First-principles data

elementary step Al(CH3)3Br* + * → Al(CH3)2Br* + CH3* on Mo(321) by RPBE//rev-vdW-DF2 (remark: the saddle is mainly another motion than the bond's breaking) -> activation barrier relative to the adsorbed reactant 0.22 eV
amorphous In-Zn-O with In:Zn = 5:1, O atom (bonded to 3 In and 1 Zn; 3.80 Å from the defect) at interstitial H (charge +1; as a hydroxyl; nearest metals In at 2.6 Å, In at 2.7 Å, In at 2.9 Å, In at 3.0 Å and In at 3.2 Å) by DFT (r2SCAN) (remark: not checked against measurements; a learned potential made the glass; without the cell's charged background, about 0.2 eV higher per unit of positive charge; with the core hole its sign may differ) -> initial-state O 1s core-level shift (CLS) from the mean O binding energy in the defect-free film 0.19 eV, initial-state O 1s core-level binding energy shift relative to the same atom in the defect-free structure 0.10 eV
monoclinic ZrO2 (P21/c), vacancy of O, on the O site with 3 Zr neighbours at a mean 2.09 Å, net spin 1 μB at charge +1 and 0 μB at charge 0, in a metastable form at charge 0 by DD-r2SCAN -> mass-weighted lattice relaxation ΔQ between the +1 and 0 charge states 2.31 amu^½ Å, largest single-atom relaxation between charge states +1 and 0 0.17 angstrom
first transition state in the aqueous oxidation of the Si-Si bond of SiH2(SiH3)-SiH3 (a cluster model of silicon) by H2O2 with F⁻, 3 further explicit waters, etchant at 1 mol/L, its parts already together, multistep oxidation; at this point: Si-O forms and 2 H transfers by ωB97M-V/SMD//B3LYP-D4 -> Wiberg bond order (WBO) of the silicon–silicon bond to the leaving group 0.97, IAO charge on the central Si atom 0.17 e, IAO-derived partial atomic charge on the Si being displaced 0.47 e